formula; space group; case; functional; remark; result
bimolecular gas-phase exchange AlF3 + SnCl4 → AlClF2 + SnCl3F; -; -; collision-limit rate theory on ωB97M-V//ωB97X-D3(BJ); "not checked against measurements; no saddle was found, and the real rate may be far lower"; "upper limit to log₁₀ k at 100 °C (high-pressure limit, k in cm³ molecule⁻¹ s⁻¹) -15.8; upper limit to log₁₀ k at 200 °C (high-pressure limit, k in cm³ molecule⁻¹ s⁻¹) -14.1; upper limit to log₁₀ k at 300 °C (high-pressure limit, k in cm³ molecule⁻¹ s⁻¹) -13.0; upper limit to log₁₀ k at 400 °C (high-pressure limit, k in cm³ molecule⁻¹ s⁻¹) -12.3"
C; Fd-3m; Zn_{C}, net spin 3 μB at charge +1 and 2 μB at charge 0; r2SCAN; "the spin is unsure; the carrier changes its orbital on the way; from an extrapolated curve; such barriers missed their lab check, and real ones can be far lower"; classical hole trapping barrier from configuration-coordinate potential energy curves, defect charge 0 before capture 0.22 eV
GaMe3 adsorbed on α-cristobalite SiO2(101) with 4.9 Si-H per nm²; -; coverage 0.61 per nm², intact; ωB97M-V//r2SCAN+rVV10; not checked against measurements; E_slab+ads − E_slab − E_ads,free -0.51 eV
2H-AlN; -; Zn_{Al}–Zn_{Al} complex, charge -1, spin 1/2, about Cs symmetry, nucleus: N with 4 Al at 1.88 to 1.90 Å, 2.95 Å from the atom with the most spin, mean of 2 alike; PBEsol on HSE06 geometries; -; "¹⁴N Fermi contact hyperfine constant 0.52 MHz; dipolar hyperfine coupling T of ¹⁴N (A∥ = A_iso + 2T) 1.04 MHz; ¹⁴N nuclear quadrupole coupling constant 0.15 MHz; net spin within the atom's Voronoi cell 0.018 electrons"
the reaction Rh(EtCp)(cod)* → Rh(cod)* + (EtCp)* on Rh(111) precovered with 5.7 NH per nm²; -; 1.57 nm² cell, cod: 1,5-cyclooctadiene; r2SCAN+rVV10//rev-vdW-DF2; "the same calculation in rev-vdW-DF2 missed its lab check on clean surfaces' barriers; the clean surface's value is doubtful; the saddle is mainly another motion than the bond's breaking; the slab's lower magnetic state isn't used; it binds differently on the clean surface"; coverage-induced shift of the transition-state energy from its clean-surface value, both relative to the gas phase 1.13 eV
bare rutile SnO2(110); -; "O atom (in CHO2; bonded to C, and to Sn of the surface; one of 2 alike) of reacted HCOOH (split into CHO2 (on Sn) and H (on O)), coverage 0.78 per nm²"; r2SCAN ΔSCF on r2SCAN+rVV10 geometries; "not checked against measurements; other products may be lower"; "O 1s XPS chemical shift referenced to the O atom bonded to C in the free HCOOH molecule 0.02 eV; ΔBE_initial(O 1s) vs. O bonded to C in HCOOH(g) 2.15 eV; O 1s BE shift due to final-state effects, referenced to O bound to C in HCOOH vapor -2.13 eV"
the first transition state in the aqueous oxidation of the Ge-Si bond of GeH(SiH3)(OH)-SiH3 (a cluster model of SiGe) by ClO⁻; -; "3 further explicit waters, etchant at 1 mol/L, multistep oxidation; at this point: Si-O forms"; ωB97M-V/SMD//B3LYP-D4; -; "Wiberg index of the scissile Ge–Si bond to the leaving group 0.94; intrinsic atomic orbital partial charge on the central germanium atom 0.46 e; partial charge on the leaving silicon from intrinsic atomic orbital analysis 0.46 e"
Mo3Si; Pm-3n; vacancy-mediated migration of Li, on Mo's site, paired with a vacancy of Mo; r2SCAN; not checked against measurements; impurity–vacancy binding energy (positive if attractive) 0.17 eV